Calculated properties

compound & space group & functional & atomic volume [Å^3/atom] \\
\hline
Ba2InSbP & P21/m & PET-OMat-S (machine-learned potential) & 37.1 \\